Simulation summary

- cubic GaAs, Mg_Ga-Li_i, charge 0, C2v symmetry, local vibrational mode: the 5th highest of 6, shared by the defect's Mg and Li: r²SCAN angle of the motion from a ⟨100⟩ direction (for the defect's Mg) 1 degrees